DFT results

[r2SCAN+rVV10] As1 Rh2 Te1 [P4mm]: n(Rh 4d) per atom summed over filled states = 8.2, occupied Rh 4d band centre relative to EF = -3.32 eV, n(As 4s) per atom summed over filled states = 1.7, occupied As 4s band centre relative to EF = -11.46 eV, n(As 4p) per atom summed over filled states = 3.3, occupied As 4p band centre relative to EF = -4.04 eV
[r2SCAN+U] Al1 As1 Cr1 O6 [P-31c]: volume scaling exponent of the magnetic moment = 1.35, K = 217 GPa
[HSE06] Ca1 O5 Te1 Zn1 [C2/c]: theoretical direct gap Eg^dir = 3.82 eV, theoretical energy gap including spin-orbit interaction = 3.82 eV, theoretical SOC-corrected minimum direct gap = 3.82 eV
[r2SCAN shifted to the HSE06 gap + SOC] Be1 K2 Po2 [Ibam]: index of refraction along a at a wavelength of 589 nm = 2.63, index of refraction along b at a wavelength of 589 nm = 2.69, refractive index at 589 nm for light polarized along c = 2.83
[r2SCAN + SOC] ordered Sr0.5Ca0.5F2 [I41/amd]: spin splitting ΔEVB = 0.00 meV, VB spin-splitting coefficient α = 0.00 eV Å, conduction-band spin splitting Δc = 0.00 meV, conduction band spin splitting parameter αc = 0.00 eV Å
[r2SCAN + SOC] Au1 Cr2 H1 S4 [P-6m2]: MAE density = -0.43 MJ/m³, magnetocrystalline anisotropy (MCA) = -0.19 meV per magnetic atom
[r²SCAN] N1 Pd1 Ta3 [Cmcm]: imaginary part of the interband dielectric function at 0.5 eV = 70, imaginary part of the interband dielectric function at 0.75 eV = 61, imaginary part of the interband dielectric function at 1 eV = 43, imaginary part of the interband dielectric function at 1.25 eV = 31, imaginary part of the interband dielectric function at 1.5 eV = 30, imaginary part of the interband dielectric function at 2 eV = 24
[r2SCAN+rVV10 shifted to the HSE06 gap] Ac1 Na1 Po2 [R-3m]: theoretical optical absorption onset relative to Eg = 0.46 eV, absorption threshold for vertical transitions at α = 10 μm⁻¹ = 2.52 eV, α at 589 nm (direct transitions only) = 0.00 per μm, ideal solar conversion efficiency of a 0.5 micron thick PV cell without phonon-assisted absorption = 11.8 %